Simulation summary

Crystal; Symmetry; Case; Theory; Remark; Result
TaPt2SSe5; Cm; sheet, 2 layers; r2SCAN+D3(BJ); -; density of states within about 0.2 eV of the Fermi level 0.442 states/eV per atom
PdPtGe; I-4m2; -; DFT (PBEsol); -; "density of states within about 0.2 eV of the Fermi level 0.276 states/eV per atom; mean Fermi velocity 9.803 10⁵ m/s; shear modulus (Hill average) 44.82 GPa; Young's modulus (Hill average) 124.3 GPa; elastic constant C11 226.3 GPa; elastic constant C12 178.1 GPa"
BaYPt2P2; P-3m1; (11-20) surface, 4.1 Å film; r2SCAN+D3(BJ)-ATM+SOC; doubtful; density of states within about 0.2 eV of the Fermi level 0.419 states/eV per atom
Pd4Au4Ag; I4/mmm; -; HSE06 hybrid DFT; -; density of states within about 0.2 eV of the Fermi level 0.283 states/eV per atom